First-principles data

Au on Y's site in cubic Y2O3 [Ia-3] (on the 24d site with 6 O neighbours at a mean 2.28 Å, in the growth that favours it most, with chemical potentials relative to the elements of 0 eV for Au and -8.04 eV for Y) was studied in r2SCAN with HSE06 band edges (remark: not checked against measurements), where its formation energy in the -3 charge state with the Fermi level at the valence band maximum equals 13.40 eV. Within r2SCAN on HSE06 geometries, Pt on Si's site next to Sb on Si's site in diamond cubic Si [Fd-3m] (charge 0, spin 1/2, about Cs symmetry, nucleus: Pt with 3 Si at 2.30 to 2.33 Å and 1 Sb at 2.55 Å, part of the defect and with the most spin) is found to have a local spin population from Voronoi analysis of 0.219 electrons. A vacancy of Te in ZnTe [F-43m] (net spin 0 μB at charge +2 and 1 μB at charge +1) was studied in hybrid DFT (HSE06) (remark: one charge is never the lowest (negative U)), where its double donor level (2+/+) above Ev equals 1.56 eV and its double donor level (2+/+) below Ec equals 0.69 eV. Pd hopping between interstitial positions in 3C-SiC [F-43m] (path: the lowest for long-range travel, charge +1) was studied in DFT (r2SCAN) (remark: not checked against measurements), where its diffusion barrier at -1.5% volume change under isotropic (hydrostatic) strain equals 1.507 eV, its diffusion barrier at +1.5% volume change under isotropic (hydrostatic) strain equals 1.485 eV, its lowest migration barrier over all orientations under -2% biaxial strain in the (001) plane equals 1.375 eV, its lowest migration barrier over all orientations under +2% biaxial strain in the (001) plane equals 1.368 eV, its migration energy at -1% strain under uniaxial stress along [110], most favorable orientation equals 1.475 eV and its migration energy at +1% strain under uniaxial stress along [110], most favorable orientation equals 1.446 eV. one S atom on free-standing graphene with a single C vacancy whose 3 rim atoms are replaced by N was studied in r2SCAN+rVV10 (remark: r2SCAN+rVV10 missed the one such barrier measured; bonds of the sheet break open; the atom probably desorbs more easily than it passes), where its barrier height for translocation through the sheet starting from where it lands equals 3.05 eV. a single Cu adatom on Al(111) with Ta in a quarter of its top layer was studied in r2SCAN+rVV10 (remark: not checked against measurements; the adatom is metastable, as it's lower once it enters or rearranges the surface; the added element's arrangement is assumed), where its hopping barrier along the easiest diffusion direction equals 0.274 eV. F interstitial in amorphous Ga-Zn-O (Ga:Zn = 1:2) (charge -1, as a fluoride ion, with F bonded to Ga at 1.96 Å, Zn at 2.05 Å, Zn at 2.42 Å) was studied in DFT (r2SCAN) (remark: a learned potential made the glass), where its harmonic wavenumber of the highest localised defect vibration (host immobilised) equals 397 cm^-1 and its net atomic charge of that F from Bader analysis equals -0.80 e. Within harmonic transition-state theory on r2SCAN+rVV10//rev-vdW-DF2, the reaction WI2* → WI* + I* on W(110) (remark: the same calculation in rev-vdW-DF2 missed its lab check on barriers; a bond is so stretched that an adsorbate may be little more than its pieces; the barrier may be too low, as DFT didn't follow the whole path) is found to have a log10 of the rate constant of the forward reaction in s⁻¹ at 200 °C of 10.3, a log10 of the rate constant of the forward reaction in s⁻¹ at 300 °C of 10.6 and a log10 of the rate constant of the forward reaction in s⁻¹ at 400 °C of 10.8. Within RPBE on rescaled r2SCAN geometries, a freestanding (100) thin film (t = 1.12 nm) of TaC [Fm-3m] (5 atomic layers, 300 K, current along [011]) (remark: not checked against measurements) is found to have a conductance per unit width in the ballistic limit of 14.8 G₀/nm, a specific ballistic conductance Gb/A of 1.02 ×10¹⁵ S/m², an area-normalized ballistic conductance relative to bulk of 0.966 and a σ/σ_bulk in the constant relaxation time approximation with τ = τ_bulk of 0.834. An ordered monolayer of the thiol C11H24OS (R-SH → RS* + H*, R = 11-hydroxyundecyl, H* on a surface anion) on bare rutile SnO2(110) (2.33 molecules per nm², 1 per cell) was studied in optB88-vdW on rev-vdW-DF2 geometries (remark: not checked against measurements; sensitive to the slab's thickness), where its ΔE_rxn per molecule (vs uncoated surface + gas, negative if favourable) equals -3.26 eV. an Hf atom dissolved interstitially in amorphous Ti₃₅Al₁₅N₅₀ (relaxed from the largest voids, mean over sites) was studied in RPBE on r2SCAN geometries (remark: the same calculation in r2SCAN missed its lab check; a learned potential made the glass; other atoms move most in some hops; single hops understate the barrier to diffusion), where its smallest single-jump activation barrier equals 1.95 eV. A surface In atom (bonded to 5 O, and to O of the adsorbate; 0.9 Å below the adsorbate-free surface's top heavy atom; one of 2 alike) beside reacted HCOOH (split into CHO2 (on In) and H (on O)) on pristine bixbyite-type In₂O₃(111) (coverage 0.56 per nm²) was studied in PBEsol ΔSCF on r2SCAN+rVV10 geometries (remark: its calibration, in a metal, may not carry over; other products may be lower), where its In 3d5/2 core ionization energy (relative to the vacuum level of the surface with no adsorbate, calibrated using one experimental peak) equals 449.50 eV. HCl* → Cl* + H* on mixed Al/Rh-terminated RhAl(110), O-precovered at 8.9 per nm² (1.01 nm² cell) was studied in r2SCAN+rVV10//rev-vdW-DF2 (remark: the same calculation in rev-vdW-DF2 missed its lab check on clean surfaces' barriers; the surface itself rearranges; an adsorbed state may be short-lived; only a state on top of the layer, and a chemisorbed one may have been missed; the saddle has no imaginary mode on a rigid slab; may include a further rebuilding of the surface; the top lies below the separated reactants or products), where its ETS − EIS, with the adsorbed reactant as initial state equals -0.07 eV. Within ωB97X-D3(BJ), the precursor complex in the gas-phase ligand metathesis of Ti(CH₃)Cl₃ with AlI₃ giving TiCl₃I and Al(CH₃)I₂ (singlet) is found to have an entropy relative to the separated reactants at 298 K and 1 bar of -170.7 J/(mol K), a Cl···Al separation in the additional bonding contact between the reactants of 2.21 Å, a Mayer bond order (MBO) of the additional Cl–Al bond linking the reactants of 0.78 and a sum of Hirshfeld atomic charges Σq over the fragment from reactant 1 of 0.01 e. Within optB88-vdW on rev-vdW-DF2 geometries, an ordered monolayer of the sulfonic acid C6H6O3S (R-SO3H → RSO3* + ½ H2, R = phenyl) on unmodified cobalt (0001) (4.76 molecules per nm², 2 per cell) (remark: not checked against measurements; noisy by about 0.05 eV) is found to have a Φ_bare of 5.23 eV. The Hᵢ-Zr_Hf complex in monoclinic HfO₂ (charge 0, spin 1/2, about C1 symmetry, nucleus: Hf with 7 O at 2.06 to 2.25 Å, 3.23 Å from the atom with the most spin) was studied in hybrid DFT (HSE06) (remark: hardly checked against measurements for such a metal; this charge is never the stable one; the isotropic part lacks core polarization), where its ¹⁷⁷Hf A-tensor eigenvalue of smallest magnitude equals -5.43 MHz, its ¹⁷⁷Hf A-tensor eigenvalue of intermediate magnitude equals -13.7 MHz and its largest-magnitude principal value of the ¹⁷⁷Hf hyperfine tensor equals -15.9 MHz. The Si_Al-Si_Al complex in theta-Al₂O₃ (charge -2, Cs symmetry) was studied in PBEsol at r2SCAN's lattice, where its ⟨d(Si–O)⟩ (3 neighbors, defect Si with the smaller minimum Si–O distance) equals 1.671 Å and its avg. Si–O separation (3 O neighbours, Si of the defect more distant from its closest O) equals 1.759 Å. Within r2SCAN+rVV10, the reaction Si-H + H2S → Si-SH + H2 of one molecule with one Si-H bond in amorphous Si₄₀C₄₄H₆₀ (SiC:H, [H] = 42 at.%) (at one 1.5 Å bond picked for a low transition state, with the attacked Si bonded to 1 H and 3 C, and the leaving H to 1 Si, in the product) (remark: the glass is a bond-switching model) is found to have a d(Si–S) between the attacked atom and the S from the molecule of 2.16 Å. The Y_Zr-N_O complex in monoclinic ZrO₂ (charge -1, spin 1/2, on the O site with 4 Zr at a mean 2.21 Å, about C1 symmetry, nucleus: O with 2 Zr at 2.01 to 2.10 Å and 1 Y at 2.18 Å, 2.68 Å from the atom with the most spin) was studied in hybrid DFT (HSE06) (remark: this charge is never the stable one), where its isotropic hyperfine parameter a for ¹⁷O equals -7.63 MHz, its A_dip(¹⁷O) (A∥ = A_iso + 2A_dip) equals -4.81 MHz, its electric quadrupole interaction constant eQV_zz/h of O-17 equals -0.92 MHz, its η equals 0.02, its local spin population from Voronoi analysis equals 0.026 electrons and its s-projected spin magnetization within the atom's PAW sphere equals 0.001 electrons. Within r2SCAN+rVV10, the reaction Si-C + HCl → Si-Cl + H-C of one molecule with one Si-C bond in amorphous silicon oxycarbide with 9% C and no H (modelled as Si42C10O64) (at one 1.88 Å bond picked for a low product, with the attacked Si bonded to 3 O and 1 C, and the leaving C to 4 Si at angles of 108°, 110° and 128° to the bond) (remark: the glass is a bond-switching model; the highest of 2 saddles) is found to have a calculated transition-state band gap at Γ of 4.55 eV. A freestanding (111) thin film (t = 1.1 nm) of OsSi [Pm-3m] (13 atomic layers, both faces Si-terminated) was studied in PBEsol on rescaled r2SCAN geometries (remark: not checked against measurements), where its energy ΔE above the bulk crystal at T = 0 K with diamond-phase Si as the reservoir for atoms in excess of stoichiometry equals 0.226 eV atom⁻¹ and its surface energy per nominal area at 0 K (excess atoms referenced to diamond-cubic Si) equals 1.57 J/m^2. an extra Rh atom in amorphous SiOₓ with x = 1.75 (charge 0, mean over cells) was studied in DD-PBE0 on r2SCAN geometries (remark: not checked against measurements; the glass is a bond-switching model), where its diffusion barrier for 10 Å of travel starting at the global-minimum site equals 1.62 eV. Within PBE0-D3(BJ)//ωB97X-D3(BJ), the gas-phase protolysis WOCl3F + HF → WOCl2F2 + HCl (remark: the same calculation in ωB97M-V missed its lab check on activation energies) is found to have an activation enthalpy at 298 K relative to the separated reactants on the singlet surface of 19.8 kJ mol⁻¹. A Ga atom (bonded to 4 O; 3.75 Å from the defect) at an O vacancy with one H 3.2 Å away (charge -1; as H on metal; the missing O was bonded to 3 Ga; the metals nearest to the vacant site are Ga at 1.6 Å, In at 1.8 Å, Ga at 2.1 Å, Ga at 3.1 Å and Ga at 3.4 Å) in amorphous InGaO_x (In/Ga = 1/5) was studied in DFT (r2SCAN) (remark: such values missed their lab check; a learned potential made the glass; metals trap two of the electrons, and in HSE06 such forms are almost never as stable as charge +1; the sign means little, as η is near 1), where its C_Q(⁷¹Ga) equals 17.6 MHz and its quadrupole asymmetry parameter η equals 0.99. Within DFT (r2SCAN), Ni_Nb in trigonal LiNbO₃ is found to have a number of unpaired electrons in the +2 charge state of 1, a number of unpaired electrons in the +1 charge state of 0.0, a number of unpaired electrons in the -1 charge state of 0.0, a number of unpaired electrons in the -2 charge state of 1 and a number of unpaired electrons in the -3 charge state of 2. Within RPBE//r2SCAN+rVV10, the etch step ClF3(g) → ClF2 (on 1 S and 1 Zn) + F (on 1 Zn) (ClF3 breaking its Cl-F bond) on sphalerite-type ZnS(110), clean surface (1.22 nm² cell) (remark: not checked against measurements) is found to have a pre-reaction adsorption energy, negative for a bound state of -0.46 eV and an energy change from the separated reactants to the product of -0.64 eV. Within collision-limit rate theory on CCSD(T)//ωB97X-D3(BJ), ScH₂Br + SiH₄ → ScH₃ + SiH₃Br (gas-phase ligand exchange) (remark: not checked against measurements; no saddle was found, and the real rate may be far lower) is found to have a log10 of an upper limit on the rate constant (cm³ molecule⁻¹ s⁻¹) at 100 °C in the high-pressure limit of -31.1, a log10 of an upper limit on the rate constant (cm³ molecule⁻¹ s⁻¹) at 200 °C in the high-pressure limit of -26.5, a log10 of an upper limit on the rate constant (cm³ molecule⁻¹ s⁻¹) at 300 °C in the high-pressure limit of -23.4 and a log10 of an upper limit on the rate constant (cm³ molecule⁻¹ s⁻¹) at 400 °C in the high-pressure limit of -21.3. Within r2SCAN+rVV10, zinc-doped Hf₀.₅Zr₀.₅O₂ in the polar Pca2_1 phase, Zn on 3.12% of cation sites with compensating V_O on 1.56% of O sites ((111) film at +2% biaxial strain, one quasi-random Zr16Hf15ZnO63 cell) is found to have a mass per unit volume of 7.878 g/cm³ and an effective polar phonon wavenumber of 281 cm^-1. Within hybrid DFT (HSE06), As_In in InP (charge +1, spin 1/2, about Td symmetry, nucleus: In with 4 P at 2.56 to 2.57 Å, 6.5 Å from the atom with the most spin, mean of 12 alike) (remark: the isotropic part lacks core polarization) is found to have a smallest-magnitude principal component of the indium-115 hyperfine interaction of 15.2 MHz, an A(¹¹⁵In) principal value (second largest in magnitude) of 15.2 MHz and a ¹¹⁵In hyperfine A-tensor eigenvalue with the largest absolute value of 18.2 MHz. an intermediate of the gas-phase ligand exchange Ni(CH2CHCH2)Cp + SiF4 → NiCpF + SiF3CH2CHCH2 (singlet, with both the old and the new bonds) was studied in r2SCAN-D4//ωB97X-D3(BJ) (remark: not checked against measurements), where its H − H(separated reactants) at 298 K equals 59.2 kJ mol⁻¹. Within hybrid DFT (HSE06), Mg-on-Ga substitution close to the Al₂O₃/GaN(0001) heterointerface (6.2 Å into the GaN from interface 1, the Ga face, (0001), of GaN against Al2O3) (remark: one site in one model; shallow levels aren't counted) is found to have a thermodynamically stable charge state for EF at the GaN valence band maximum of 0.00 e and a stable charge state for the Fermi level at the GaN conduction band minimum of -1 e. An ordered monolayer of the carboxylic acid C5H10O2 (R-COOH → RCOO* + ½ H2, R = butyl) on unmodified nickel (111) was studied in r2SCAN+rVV10 on rev-vdW-DF2 geometries (remark: this kind of calculation missed its lab check), where its molecular areal density of lowest energy per molecule (candidates 3.85, 4.81 and 5.5) equals 3.85 molecules/nm².